| crystal | case | method | remark | length of the newly formed O–H bond in the product [Å] |
|---|---|---|---|---|
| OH-terminated amorphous SiO<sub>2</sub> (4.1 OH nm⁻²) | etch step (*O)SiF3 + HCl(g) + NH3(g) → *OH + NH3(g) + SiClF3(g) (HCl breaking the last Si-O back bond, with NH3 as the proton's relay; once the site has reacted with 2 HF), Si site with initial Si-F bond lengths of 1.56, 1.57 and 1.57 Å and Si-O of 1.60 Å, cleavage of the 1.60 Å bond, 1.45 nm² surface cell | r2SCAN+rVV10 | one patch of a glass that a learned potential made; one site of one small amorphous model; the surface is metastable, as it has a lower form | 0.98 |